Simulation summary

[PBEsol on HSE06 geometries] 4H-SiC in P63mc, No. 186, (P(Si)–Ti(Si)) defect complex, 4H polytype, charge 0, spin 1/2, on the quasi-cubic site of Si and the quasi-cubic site of Si, about C1 symmetry, nucleus: Si with 4 C at 1.85 to 1.91 Å, 3.17 Å from the atom with the most spin (remark: the isotropic part lacks core polarization): isotropic ²⁹Si hyperfine coupling a = -20.4 MHz, axial ²⁹Si hyperfine coupling b (A∥ = a + 2b) = -1.00 MHz
[HSE06] beta-Si3N4, (C(Si)–Ge(Si)) defect complex, charge +1, spin 1/2, about C1 symmetry, nucleus: Si with 4 N at 1.73 Å, 1.73 Å from the atom with the most spin (remark: the isotropic part lacks core polarization): isotropic ²⁹Si hyperfine coupling a = 31.8 MHz, axial ²⁹Si hyperfine coupling b (A∥ = a + 2b) = 0.55 MHz
[DD-PBE0 on HSE06 geometries] α-quartz SiO2 in P3221, No. 154, (Al(Si)–Zr(Si)) defect complex, charge 0, spin 1/2, about C1 symmetry, nucleus: Si with 4 O at 1.60 to 1.62 Å, 4.78 Å from the atom with the most spin (remark: HSE06, which gave the structure, may spread the hole too far; the isotropic part lacks core polarization): isotropic ²⁹Si hyperfine coupling a = 0.52 MHz, axial ²⁹Si hyperfine coupling b (A∥ = a + 2b) = -0.13 MHz
[PBEsol on HSE06 geometries] diamond cubic Si in Fd-3m, No. 227, (Pt(Si)–Li(i)) defect complex, charge -1, spin 1, about Cs symmetry, nucleus: Si with 4 Si at 2.35 to 2.37 Å, 3.7 Å from the atom with the most spin, mean of 2 alike (remark: the ground state is unsure; sensitive to the k-mesh; rough, as it's sensitive to the k-mesh; the isotropic part lacks core polarization): isotropic ²⁹Si hyperfine coupling a = -10.7 MHz, axial ²⁹Si hyperfine coupling b (A∥ = a + 2b) = -1.31 MHz